With r2SCAN, we obtain for Mg₃MnS₄ (space group P2/c) a specific isochoric heat capacity c_v at T = 298 K of 0.709 J/(g K).
With r2SCAN, we obtain for K₂Mg(H₂P₂O₇)₂·2H₂O (space group P-1) a specific isochoric heat capacity c_v at T = 298 K of 0.862 J/(g K).
Calculations on In₃O₃N (space group R-3m) with r2SCAN yield a specific isochoric heat capacity c_v at T = 298 K of 0.343 J/(g K).
Calculations on CaCrP₂O₇ (space group P-1) with r²SCAN+U yield a specific isochoric heat capacity c_v at T = 298 K of 0.679 J/(g K).
With r²SCAN+U, we obtain for MgMnSi₂O₆ (space group C2/c) a specific isochoric heat capacity c_v at T = 298 K of 0.718 J/(g K).
With r²SCAN+rVV10, we obtain for SiSeS (space group Cmmm) a specific isochoric heat capacity c_v at T = 298 K of 0.455 J/(g K).
Calculations on zinc titanium nitride (ZnTiN₂) (space group I-42d) with r2SCAN yield a specific isochoric heat capacity c_v at T = 298 K of 0.516 J/(g K).
With r²SCAN+rVV10, we obtain for CuAlTe2 (space group Pm) a specific isochoric heat capacity c_v at T = 298 K of 0.273 J/(g K).
Calculations on CuAuAl₂Te₄ (space group I-4) with r²SCAN+rVV10 yield a specific isochoric heat capacity c_v at T = 298 K of 0.228 J/(g K).
Calculations on SrLa2Se4 (space group Fd-3m) with r²SCAN+rVV10 yield a specific isochoric heat capacity c_v at T = 298 K of 0.249 J/(g K).
Calculations on CaZnP (space group C2/m) with r2SCAN yield a specific isochoric heat capacity c_v at T = 298 K of 0.509 J/(g K).
With r²SCAN+rVV10, we obtain for SnGe₃S₄ (space group Pm) a specific isochoric heat capacity c_v at T = 298 K of 0.400 J/(g K).
Calculations on KZnP (space group P6₃/mmc) with r2SCAN yield a specific isochoric heat capacity c_v at T = 298 K of 0.515 J/(g K).
With r²SCAN+U, we obtain for CoTiF₆ (space group R-3) a specific isochoric heat capacity c_v at T = 298 K of 0.743 J/(g K).
Calculations on Mg₂NiO₃ (space group Immm) with r²SCAN+U yield a specific isochoric heat capacity c_v at T = 298 K of 0.728 J/(g K).
Calculations on CaBi2Te4 (space group R-3m) with r²SCAN+rVV10 yield a specific isochoric heat capacity c_v at T = 298 K of 0.177 J/(g K).
Calculations on MgMo2O5 (space group Cmcm) with r²SCAN+U yield a specific isochoric heat capacity c_v at T = 298 K of 0.507 J/(g K).
With r2SCAN, we obtain for zirconium(IV) nitride (Zr₃N₄) (space group R-3m) a specific isochoric heat capacity c_v at T = 298 K of 0.398 J/(g K).
With r²SCAN+rVV10, we obtain for Si(SO4)2 (space group C2/m) a specific isochoric heat capacity c_v at T = 298 K of 0.732 J/(g K).
Calculations on NbP₂S₈ (space group P-4n2) with r2SCAN yield a specific isochoric heat capacity c_v at T = 298 K of 0.557 J/(g K).
Calculations on Pb6LaO7Br (space group Cmcm) with r²SCAN+rVV10 yield a specific isochoric heat capacity c_v at T = 298 K of 0.211 J/(g K).
Calculations on La2PdO4 (space group P4/ncc) with r2SCAN yield a specific isochoric heat capacity c_v at T = 298 K of 0.327 J/(g K).
With r²SCAN+U, we obtain for NiIrF6 (space group R-3) a specific isochoric heat capacity c_v at T = 298 K of 0.448 J/(g K).
Calculations on perovskite YTiO₃ with r²SCAN+U yield a specific isochoric heat capacity c_v at T = 298 K of 0.532 J/(g K).